When CrC6O6 (Pnma) is calculated with vdW-DF3-opt2, the calculated band gap is 3.48 eV.
When VNa3B6O13 (P2_12_12_1) (based on the r2SCAN crystal structure) is calculated with r²SCAN with independent particles and HSE06's gap, where absorption reaches 1 per μm, the calculated optical gap is 5.17 eV.